Formula, Case, Functional, Remark, Zinc-67 quadrupolar coupling C_Q [MHz]
a-In-Zn-O (cation ratio In:Zn = 5:1), "Zn atom (bonded to 4 O at 1.87 to 2.20 Å), pristine, quenched model 6", r2SCAN with semicore states, such values missed their lab check; a learned potential made the glass, 39.1
amorphous oxide with a metal composition of In:Ga:Zn = 1:4:1, "Zn atom (bonded to 4 O at 1.90 to 2.16 Å), pristine, quenched model 8", r2SCAN with semicore states, such values missed their lab check; a learned potential made the glass, -27.5